Simulation summary

monoclinic ScAg₃AsPO₈ in Cm, #8
functional: DFT (PBEsol)
remark: doubtful: the cell and its end members may not have kept one structure
ScAg₃As₂O₈–ScAg₃P₂O₈ mixing energy (C2/m endmembers as reference): 2.647 meV/atom